Simulation summary

mBEEF run on Ag4In2SnSb (Pm) (remark: doubtful: it includes the strain energy of another functional's geometry) finished: formation enthalpy = 0.01 eV atom⁻¹
r2SCAN+D3(BJ) run on C4H4GaI3N2 (P-1) finished: calculated direct gap Eg,dir = 2.541 eV
r2SCAN+D3(BJ) run on chlorothiazide form I (C7H6ClN3O4S2), +1.5% (001) biaxial strain, out-of-plane dimension fixed (remark: doubtful: the k-points may have missed a band edge, or a crossing of bands) finished: electron effective mass m* = 5.29 m0
MACE-MPA-0 (machine-learned potential) run on SnGeSeTe (R3m) finished: shear modulus (VRH average) = 13.57 GPa, isotropic Young's modulus in the Voigt–Reuss–Hill (VRH) scheme = 35.12 GPa, C11 = 64.09 GPa, C12 = 20.16 GPa, C13 = 22.02 GPa, C33 = 26.05 GPa
r2SCANh run on Bi2O2S (Pnnm), +1.5% biaxial strain in the (100) plane finished: calculated direct gap Eg,dir = 2.121 eV
DFT-PBEsol run on MoPtAgAl (F-43m) (remark: without LO-TO splitting) finished: top zone-centre optical mode = 238 1/cm
BLYP run on Ti4CoNiAl5 (Pm), -1% biaxial strain parallel to (010) finished: D(E) averaged from about 0.4 eV below to about 0.4 eV above EF = 0.626 states/eV per atom
LAK run on Cd4MgHgSe4Te2 (Pmm2), at a pressure of 3 GPa finished: calculated direct gap Eg,dir = 1.066 eV